[PBE0] tetragonal Pb2TiSnO6 (lead titanium tin oxide) in #123: computed smallest direct gap = 3.778 eV
[GW (G0W0 from PBEsol)] HfGeSi2O8 in Cmm2: computed smallest direct gap = 4.932 eV
[DFT-PBEsol] In3AlP4 in Pmm2: volume = 24.0 Å³/atom
[DFT-r2SCAN] wurtzite SiGe in P63mc: energy relative to the I-4m2 structure = -417.7 meV/atom